crystal & space group & method & remark & result & experimental value \\
\hline
Ga$_2$MgZr$_2$ & P4/mbm & r²SCAN & - & hyperbolic bandwidth 0.00 eV; mean imaginary dielectric constant ε₂ due to interband transitions at wavelengths of 800 to 2500 nm 36 & - \\
BiO$_4$Pu & I4$_1$/amd & r²SCAN+U & - & d$_{NN}$(Pu–O) 2.31 Å; d$_{NN}$(Bi–O) 2.39 Å & - \\
Co$_3$Mg$_2$MnS$_8$ & R$\bar{3}$m & r²SCAN & - & Co 3d contribution to N(E$_F$) in states per eV per Co atom 0.25; Mn 3d contribution to N(E$_F$) in states per eV per Mn atom 0.67; S 3p contribution to N(E$_F$) in states per eV per S atom 0.18 & - \\
RbLiGa$_2$Br$_8$ & R$\bar{3}$ & r²SCAN+rVV10 & - & E$_f$ -1.30 eV/atom & - \\
Co$_7$Ga$_3$ & C2/m & r²SCAN & - & net magnetic moment μ 1.08 μ_B/atom & - \\
Br$_2$Cu & C2/m & r²SCAN+rVV10 & - & E$_f$ -0.40 eV/atom & Br2Cu (monoclinic, C2/m): formation enthalpy -142 kJ/mol \\
BaBr$_6$NaY & P$\bar{3}$1c & r²SCAN+rVV10 & - & magnitude of the Br quadrupole coupling constant 69.0 MHz; highest pure quadrupole resonance frequency of bromine 36.8 MHz & - \\
Cs$_3$H$_7$Mg$_2$ & I4/mmm & HSE & - & calculated direct band gap 4.45 eV; calculated band gap including spin-orbit coupling 3.83 eV & - \\
AcC$_2$Co & Amm2 & r²SCAN & - & E$_f$ -0.17 eV/atom & - \\
Ba$_{13}$Sr$_3$ & Amm2 & r²SCAN & - & first-neighbor distance r(Ba–Ba) 4.42 Å; first-neighbor distance r(Sr–Sr) 4.44 Å; d$_{NN}$(Ba–Sr) 4.45 Å & - \\
CaH$_6$KN$_3$ & P2$_1$/c & r²SCAN shifted to the HSE06 gap & - & static refractive index n(0) 1.63; clamped-ion dielectric permittivity ε(∞) 2.66; RI at 589 nm 1.66; optical anisotropy Δn in the long-wavelength limit 0.061; optical anisotropy Δn (589 nm) 0.080; Abbe coefficient 31 & - \\
La$_4$SSbTe$_2$ & P2/m & r²SCAN+rVV10 & - & single-crystal elastic constant C46 24.8 GPa & - \\
Ce2Th2Te7 & Cm & r²SCAN+rVV10 & - & Fermi-level DOS including spin-orbit effects 0.04 per eV per atom & - \\
Rh$_4$Sc$_3$Si$_4$ & Immm & r²SCAN & - & interband ε$_2$ at 0.5 eV 33; interband ε$_2$ at 0.75 eV 33; interband ε$_2$ at 1 eV 29; interband ε$_2$ at 1.25 eV 30; interband ε$_2$ at 1.5 eV 24; interband ε$_2$ at 2 eV 20 & - \\
GaMg$_2$Si & Amm2 & r²SCAN & - & interband ε$_2$ at 3 eV 37; interband ε$_2$ at 5 eV 6.2 & - \\
PdCuSn & I4mm & r²SCAN & - & lightness (L*) 80; color coordinate a* 7; b* value 9; metric chroma C*$_{ab}$ 12 & - \\
Br$_6$GeK$_2$Sn & R3 & r²SCAN+rVV10 & - & effective mass of holes in the a–b plane 0.25 mₑ; hole effective mass along the c axis 0.26 mₑ & - \\
Cl$_8$GaTl$_5$ & F$\bar{4}$3m & HSE & - & calculated energy gap 4.24 eV & - \\
AsPtS$_2$Y$_4$ & P2/m & r²SCAN & - & Y 4d contribution to N(E$_F$) in states per eV per Y atom 0.76; Pt 5d contribution to N(E$_F$) in states per eV per Pt atom 0.17; As 4s contribution to N(E$_F$) in states per eV per As atom 0.005; As 4p contribution to N(E$_F$) in states per eV per As atom 0.088; S 3p contribution to N(E$_F$) in states per eV per S atom 0.048 & - \\
Br$_2$PdS$_6$ & P$\bar{1}$ & r²SCAN+rVV10 & - & average Bader charge of Pd 0.46 e; average Bader charge of S 0.05 e; average Bader charge of Br -0.39 e & - \\
Au$_2$Ga$_4$SrY & Amm2 & r²SCAN & metallic, and in good metals electrons carry most of the heat & B/G 1.72; v$_l$ 4.08 km s⁻¹; transverse acoustic velocity 2.34 km s⁻¹; average elastic wave velocity v$_m$ 2.59 km s⁻¹; T$_D$ 284 K; theoretical minimum κ$_L$ 0.66 W/m-K & - \\
NiSiY & P$\bar{6}$m2 & r²SCAN & - & C$_{abs}$/V of a small sphere in water (400–700 nm) 36 μm²/μm³; C$_{abs}$/V of a small sphere in water (700–1350 nm) 3.7 μm²/μm³ & - \\
PbHfGe2O7 & C2 & r²SCAN & - & volume per atom 13.9 Å3/atom & - \\
CsGdCu2P2 & P-3m1 & r²SCAN & - & net magnetic moment μ 1.17 μ_B/atom & - \\
1:2 ordered perovskite Ba$_3$CoO$_9$Ta$_2$ & - & r²SCAN+U & - & O 2p PDOS per atom integrated over occupied states 5.1; VBM-referenced center of mass of the occupied O 2p partial DOS -2.53 eV & - \\
SbYZr & I4/mmm & r²SCAN+rVV10 & - & Sb 5p PDOS per atom integrated over occupied states 3.7; E$_F$-referenced center of mass of the occupied Sb 5p partial DOS -3.31 eV & - \\
rock-salt NSc & Fm$\bar{3}$m & r²SCAN & - & B/G 1.26; v$_l$ 10.1 km s⁻¹; transverse acoustic velocity 6.26 km s⁻¹; average elastic wave velocity v$_m$ 6.91 km s⁻¹; T$_D$ 914 K; theoretical minimum κ$_L$ 2.5 W/m-K & Debye temperature 721 K \\
Br$_3$IPa & C2/m & r²SCAN+rVV10 & - & d$_{NN}$(Pa–Br) 2.70 Å; d$_{NN}$(Pa–I) 3.10 Å & - \\
Sr2CaF7 & C2/m & r²SCAN & - & average Bader charge of Sr 1.73 e; average Bader charge of Ca 1.71 e; average Bader charge of F -0.74 e & - \\
Mo$_{15}$W & Cmmm & r²SCAN & - & single-crystal elastic constant C44 169 GPa; single-crystal elastic constant C55 109 GPa; single-crystal elastic constant C66 111 GPa & - \\
BaCu$_2$LiP$_2$ & P$\bar{3}$m1 & r²SCAN & - & ⟨V$_{Bader}$⟩(Li) 3.2 Å3; ⟨V$_{Bader}$⟩(Ba) 26.1 Å3; ⟨V$_{Bader}$⟩(Cu) 14.5 Å3; ⟨V$_{Bader}$⟩(P) 23.8 Å3 & - \\
ZnSn(SO4)3 & R3c & r²SCAN & - & S 3p PDOS per atom integrated over occupied states 1.2; VBM-referenced center of mass of the occupied S 3p partial DOS -6.22 eV; O 2p PDOS per atom integrated over occupied states 4.9; VBM-referenced center of mass of the occupied O 2p partial DOS -2.98 eV & - \\